Calculated properties

LDA gives ScInAlN3 (P3m1) (-2.25% biaxial strain in the (10-10) plane) a CBM effective mass of 0.52 m0.